Crystal, Space group, Case, Method, Remark, [E(slab + n N) − E(slab) − (n/2) E(N₂)]/n without ZPE [eV]
ruthenium aluminide, Pm-3m, "isolated 0.75 nm thick (100) slab, thickness 5 atomic layers, two Al-terminated surfaces, plus an ordered top-side N adlayer, areal density 5.6 at./nm²", PBEsol on rescaled r2SCAN geometries, not checked against measurements, -0.07
molybdenum phosphide, P-6m2, "isolated 1.11 nm thick (0001) slab, thickness 7 atomic layers, two Mo-terminated surfaces, plus an ordered top-side N adlayer, areal density 5.5 at./nm²", PBEsol on rescaled r2SCAN geometries, not checked against measurements, -2.13
Ir, Fm-3m, "free-standing 1.11 nm thick (111) film, 5 atomic layers, with 7.8 N atoms/nm² adsorbed in an ordered layer on the top face", PBEsol on rescaled r2SCAN geometries, not checked against measurements, 0.00